| Compound | System | Method | Work function [eV] |
|---|---|---|---|
| TiH2 | (111) film, roughly 8 Å in thickness, outermost H sites occupied by I | PBE | 2.8 |